Q: What does ωB97M-V//ωB97X-D3(BJ) give for Mo(CH₂CHCHCH₂)₂ + HI → MoH(CH₂CHCHCH₂)₂I (gas phase, oxidative addition) (remark: this method missed its lab check on activation energies)?
A: The activation enthalpy at 298 K (from separated reactants, triplet path) is -11.7 kJ/mol.